Crystal & System & Functional & Remark & Result \\
\hline
O-site C with added H close to the a-Al$_{2}$O$_{3}$/a-InGaZn$_{4}$O$_{7}$ interface & 6.6 Å into the amorphous InGaZn4O7 from interface 1 & TASK & one site in one model; one charge is only metastable; the glass itself may hold the carrier; the passivant doesn't stay bonded at the defect; includes a wider rearrangement of the stack; an unsure charge correction; its depth differs with its charge; the same calculation in HSE06 missed its lab check & transition level above valence band of amorphous InGaZn4O7 (+5/+4) 2.75 eV \\
O vacancy with added N near the amorphous HfO$_{2}$/amorphous InGaZn$_{4}$O$_{7}$ interface & 0.2 Å into the amorphous HfO2 from interface 1 & hybrid DFT (HSE06) & one site in one model; a metastable level; includes a wider rearrangement of the stack; this method missed its lab check & transition level above valence band of amorphous InGaZn4O7 (+4/+3) 2.19 eV; transition level above valence band of amorphous InGaZn4O7 (+3/+2) 1.60 eV \\